Calculated properties

DFT (r2SCAN) gives hexagonal Ga3Ge2La3Rh (#189) a plasma frequency of 2.67 eV, a rms Fermi velocity of 3.78 ×10⁵ m/s, a resistivity times mean free path of 27.8 ×10⁻¹⁶ Ω m², a lowest plasma frequency of 2.26 eV, a highest plasma frequency of 3.35 eV and a resistivity times mean free path along best axis of 15.9 ×10⁻¹⁶ Ω m². DFT (r2SCAN) gives tetragonal CaGa4Mg3 (#123) a plasma frequency of 6.51 eV, a rms Fermi velocity of 10.4 ×10⁵ m/s, a resistivity times mean free path of 12.8 ×10⁻¹⁶ Ω m², a lowest plasma frequency of 6.16 eV, a highest plasma frequency of 6.67 eV and a resistivity times mean free path along best axis of 12.8 ×10⁻¹⁶ Ω m². DFT (r2SCAN) gives rhombohedral Ba2Mg15Sc2 (#166) a plasma frequency of 2.67 eV, a rms Fermi velocity of 3.45 ×10⁵ m/s, a resistivity times mean free path of 26.2 ×10⁻¹⁶ Ω m², a lowest plasma frequency of 2.66 eV, a highest plasma frequency of 2.67 eV and a resistivity times mean free path along best axis of 26.1 ×10⁻¹⁶ Ω m². DFT (r2SCAN) predicts that Mg2Pd4Sn3 (C2/m) has a plasma frequency of 5.40 eV, a rms Fermi velocity of 7.89 ×10⁵ m/s, a resistivity times mean free path of 13.8 ×10⁻¹⁶ Ω m², a lowest plasma frequency of 5.37 eV, a highest plasma frequency of 5.44 eV and a resistivity times mean free path along best axis of 13.5 ×10⁻¹⁶ Ω m². DFT (r2SCAN) predicts that tetragonal CrIrRh6 (#123) has a plasma frequency of 5.12 eV, a rms Fermi velocity of 3.88 ×10⁵ m/s, a resistivity times mean free path of 8.06 ×10⁻¹⁶ Ω m², a lowest plasma frequency of 4.81 eV, a highest plasma frequency of 5.27 eV and a resistivity times mean free path along best axis of 7.88 ×10⁻¹⁶ Ω m². DFT (r2SCAN) predicts that Au2Ga3 (P-3m1) has a plasma frequency of 7.89 eV, a rms Fermi velocity of 11.7 ×10⁵ m/s, a resistivity times mean free path of 9.60 ×10⁻¹⁶ Ω m², a lowest plasma frequency of 7.34 eV, a highest plasma frequency of 8.15 eV and a resistivity times mean free path along best axis of 9.10 ×10⁻¹⁶ Ω m². DFT (r2SCAN) predicts that monoclinic Ga4La3Zn2 (#12) has a plasma frequency of 2.59 eV, a rms Fermi velocity of 3.30 ×10⁵ m/s, a resistivity times mean free path of 27.0 ×10⁻¹⁶ Ω m², a lowest plasma frequency of 2.02 eV, a highest plasma frequency of 2.89 eV and a resistivity times mean free path along best axis of 21.9 ×10⁻¹⁶ Ω m². DFT (r2SCAN) predicts that orthorhombic Fe3Ni2Rh (#65) has a plasma frequency of 5.57 eV, a rms Fermi velocity of 4.06 ×10⁵ m/s, a resistivity times mean free path of 7.91 ×10⁻¹⁶ Ω m², a lowest plasma frequency of 4.80 eV, a highest plasma frequency of 6.01 eV and a resistivity times mean free path along best axis of 6.61 ×10⁻¹⁶ Ω m².